Cr3KCs2H12 [No. 53]; DFT (r2SCAN); bulk modulus: 25 GPa